{"compound": "amorphous Si0.86Al0.14O0.87N0.71", "method": "r²SCAN", "remark": "a learned potential made the glass", "ε(0)": 5.98}
{"compound": "amorphous TiO2-Nb2O5 (molar ratio 83.7:16.3)", "method": "r²SCAN", "remark": "a learned potential made the glass", "ε(0)": 27.3}
{"compound": "amorphous TiO2-Ta2O5-Y2O3-ZrO2 (molar ratio 46.8:16.9:13:23.4)", "method": "r²SCAN", "remark": "a learned potential made the glass", "ε(0)": 23.7}
{"compound": "amorphous Al0.38Y0.32Si0.3O1.35N0.2", "method": "r²SCAN", "remark": "a learned potential made the glass", "ε(0)": 10.4}
{"compound": "amorphous SnO2-Ga2O3-Al2O3 (molar ratio 71.8:20.5:7.7)", "method": "r²SCAN", "remark": "a learned potential made the glass", "ε(0)": 13.7}
{"compound": "amorphous SiO2-Al2O3-Y2O3 (molar ratio 90.1:5.5:4.4)", "method": "r²SCAN", "remark": "a learned potential made the glass", "ε(0)": 4.86}
{"compound": "amorphous Se35As26S26Ge13", "method": "r²SCAN", "remark": "a learned potential made the glass", "ε(0)": 9.69}
{"compound": "amorphous Al2O3-TiO2-SiO2 (molar ratio 35.1:33.8:31.1)", "method": "r²SCAN", "remark": "a learned potential made the glass", "ε(0)": 10.2}
{"compound": "amorphous Al2O3-ZrO2 (molar ratio 37:63)", "method": "r²SCAN", "remark": "a learned potential made the glass", "ε(0)": 16.7}
{"compound": "amorphous B2O3-ZnO-Al2O3-ZrO2 (molar ratio 27.5:42:17.4:13)", "method": "r²SCAN", "remark": "a learned potential made the glass", "ε(0)": 9.28}
{"compound": "amorphous C52Si40B8 at 2.400 g/cm³", "method": "r²SCAN", "remark": "a learned potential made the glass", "ε(0)": 10.6}
{"compound": "amorphous In87Hf13 oxide", "method": "r²SCAN", "remark": "a learned potential made the glass", "ε(0)": 17.0}
{"compound": "amorphous B53Si47 oxide", "method": "r²SCAN", "remark": "a learned potential made the glass", "ε(0)": 3.52}
{"compound": "amorphous Ge47S28Se25", "method": "r²SCAN", "remark": "a learned potential made the glass", "ε(0)": 16.4}
{"compound": "amorphous Si81Al12Y7 oxynitride with 66% N", "method": "r²SCAN", "remark": "a learned potential made the glass", "ε(0)": 8.19}
{"compound": "amorphous HfO2-La2O3-SrO-SiO2 (molar ratio 64.4:13:12.4:10.2)", "method": "r²SCAN", "remark": "a learned potential made the glass", "ε(0)": 18.3}
{"compound": "amorphous In2O3-WO3 (33.3 mol% WO3, balance In2O3)", "method": "r²SCAN", "remark": "a learned potential made the glass", "ε(0)": 14.9}
{"compound": "amorphous La2O3-TiO2-HfO2-SiO2 (molar ratio 30.7:39.2:19.6:10.5)", "method": "r²SCAN", "remark": "a learned potential made the glass", "ε(0)": 20.8}
{"compound": "amorphous Zr0.94Hf0.06O2", "method": "r²SCAN", "remark": "a learned potential made the glass", "ε(0)": 23.9}
{"compound": "amorphous SnO2-ZnO-WO3-Ga2O3 (molar ratio 47.6:27.5:19:5.8)", "method": "r²SCAN", "remark": "a learned potential made the glass", "ε(0)": 14.0}
{"compound": "amorphous HfO2-La2O3-Al2O3 (molar ratio 66.7:25.3:8)", "method": "r²SCAN", "remark": "a learned potential made the glass", "ε(0)": 20.1}
{"compound": "amorphous Se58Sb32Ge10", "method": "r²SCAN", "remark": "a learned potential made the glass", "ε(0)": 20.4}
{"compound": "amorphous SiO2-MgO-P2O5-GeO2 (molar ratio 63.1:22.5:7:7.5)", "method": "r²SCAN", "remark": "a learned potential made the glass", "ε(0)": 5.06}
{"compound": "amorphous SiO2-BaO (molar ratio 83:17)", "method": "r²SCAN", "remark": "a learned potential made the glass", "ε(0)": 5.85}
{"compound": "amorphous Si0.83B0.17O0.98N0.62", "method": "r²SCAN", "remark": "a learned potential made the glass", "ε(0)": 5.02}
{"compound": "amorphous La2O3-Sc2O3-HfO2 (molar ratio 30.7:26.8:42.5)", "method": "r²SCAN", "remark": "a learned potential made the glass", "ε(0)": 24.2}
{"compound": "amorphous In43Ga40Sn17 oxide", "method": "r²SCAN", "remark": "a learned potential made the glass", "ε(0)": 14.8}
{"compound": "amorphous Nb2O5-GeO2 (molar ratio 60:40)", "method": "r²SCAN", "remark": "a learned potential made the glass", "ε(0)": 16.0}
{"compound": "amorphous Si0.83La0.17O0.82N0.73", "method": "r²SCAN", "remark": "a learned potential made the glass", "ε(0)": 9.80}
{"compound": "amorphous Si0.82H0.18 (2.229 g/cm3)", "method": "r²SCAN", "remark": "a learned potential made the glass", "ε(0)": 13.3}
{"compound": "amorphous In43Zn26W20Sn11 oxide", "method": "r²SCAN", "remark": "a learned potential made the glass", "ε(0)": 14.9}
{"compound": "amorphous Hf0.66Si0.18Sr0.16O1.08N0.51", "method": "r²SCAN", "remark": "a learned potential made the glass", "ε(0)": 16.9}